DFT results

With r2SCAN, we obtain for TaPd9In2 (space group P4/mmm) an electrons per atom (filled shells, Ta 5d) of 3.6, a band centre from the Fermi level (filled shells, Ta 5d) of -3.40 eV, an electrons per atom (filled shells, Pd 4d) of 9.3, a band centre from the Fermi level (filled shells, Pd 4d) of -2.84 eV, an electrons per atom (filled shells, In 5s) of 1.2 and a band centre from the Fermi level (filled shells, In 5s) of -5.75 eV.
Calculations on YNi2Ga2 (space group I4/mmm) with r2SCAN yield an electrons per atom (filled shells, Y 4d) of 2.1, a band centre from the Fermi level (filled shells, Y 4d) of -2.46 eV, an electrons per atom (filled shells, Ni 3d) of 8.9, a band centre from the Fermi level (filled shells, Ni 3d) of -1.98 eV, an electrons per atom (filled shells, Ga 4s) of 1.1 and a band centre from the Fermi level (filled shells, Ga 4s) of -6.85 eV.
With r2SCAN, we obtain for BiGaRuO6 (space group P4_2nm) an electrons per atom (filled shells, Bi 6s) of 1.2, a band centre from the valence band top (filled shells, Bi 6s) of -9.38 eV, an electrons per atom (filled shells, Bi 6p) of 1.1, a band centre from the valence band top (filled shells, Bi 6p) of -5.18 eV, an electrons per atom (filled shells, Ga 4s) of 0.5 and a band centre from the valence band top (filled shells, Ga 4s) of -6.90 eV.
With r2SCAN+rVV10, we obtain for C23H12OS2 (space group C2) an electrons per atom (filled shells, S 3p) of 3.7 and a band centre from the valence band top (filled shells, S 3p) of -4.15 eV.
Calculations on Li2La3AmSb2O12 (space group P1) with r2SCAN yield an electrons per atom (filled shells, La 5d) of 1.1, a band centre from the valence band top (filled shells, La 5d) of -3.83 eV, an electrons per atom (filled shells, La 4f) of 0.2, a band centre from the valence band top (filled shells, La 4f) of -2.98 eV, an electrons per atom (filled shells, Am 6d) of 1.1 and a band centre from the valence band top (filled shells, Am 6d) of -3.93 eV.
With r2SCAN, we obtain for Sr2Ru2P2N (space group C2/m) an electrons per atom (filled shells, Ru 4d) of 7.3, a band centre from the Fermi level (filled shells, Ru 4d) of -3.46 eV, an electrons per atom (filled shells, P 3p) of 3.9, a band centre from the Fermi level (filled shells, P 3p) of -4.15 eV, an electrons per atom (filled shells, N 2p) of 4.2 and a band centre from the Fermi level (filled shells, N 2p) of -5.03 eV.
With r2SCAN, we obtain for Y2TiSnO7 (space group Imma) an electrons per atom (filled shells, Y 4d) of 1.1, a band centre from the valence band top (filled shells, Y 4d) of -2.75 eV, an electrons per atom (filled shells, Ti 3d) of 1.9, a band centre from the valence band top (filled shells, Ti 3d) of -3.05 eV, an electrons per atom (filled shells, Sn 5s) of 0.6 and a band centre from the valence band top (filled shells, Sn 5s) of -6.23 eV.
Calculations on FeIr6Ga5 (space group Immm) with r2SCAN yield an electrons per atom (filled shells, Fe 3d) of 6.4, a band centre from the Fermi level (filled shells, Fe 3d) of -4.32 eV, an electrons per atom (filled shells, Ir 5d) of 8.1, a band centre from the Fermi level (filled shells, Ir 5d) of -3.83 eV, an electrons per atom (filled shells, Ga 4s) of 1.0 and a band centre from the Fermi level (filled shells, Ga 4s) of -8.95 eV.
Calculations on NaPu(PO4)2 (space group C2/m) with r2SCAN+U yield an electrons per atom (filled shells, Pu 6d) of 1.5, a band centre from the valence band top (filled shells, Pu 6d) of -4.51 eV, an electrons per atom (filled shells, Pu 5f) of 4.6, a band centre from the valence band top (filled shells, Pu 5f) of -2.40 eV, an electrons per atom (filled shells, P 3p) of 1.0 and a band centre from the valence band top (filled shells, P 3p) of -5.03 eV.
Calculations on Rb4Pa3USe8 (space group R-3m) with r2SCAN+rVV10 yield an electrons per atom (filled shells, Rb 4p) of 6.0, a band centre from the Fermi level (filled shells, Rb 4p) of -12.65 eV, an electrons per atom (filled shells, Pa 6d) of 2.5, an electrons per atom (filled shells, Pa 5f) of 1.8, a band centre from the Fermi level (filled shells, Pa 5f) of -0.91 eV and an electrons per atom (filled shells, U 6d) of 2.1.
With r2SCAN, we obtain for Sc13Co2 (space group P-1) an electrons per atom (filled shells, Sc 3d) of 1.9, a band centre from the Fermi level (filled shells, Sc 3d) of -1.18 eV, an electrons per atom (filled shells, Co 3d) of 8.0 and a band centre from the Fermi level (filled shells, Co 3d) of -2.16 eV.
With r2SCAN, we obtain for IrPdIn2 (space group P4/mmm) an electrons per atom (filled shells, Ir 5d) of 8.2, a band centre from the Fermi level (filled shells, Ir 5d) of -2.68 eV, an electrons per atom (filled shells, Pd 4d) of 9.4, a band centre from the Fermi level (filled shells, Pd 4d) of -3.49 eV, an electrons per atom (filled shells, In 5s) of 1.0 and a band centre from the Fermi level (filled shells, In 5s) of -7.19 eV.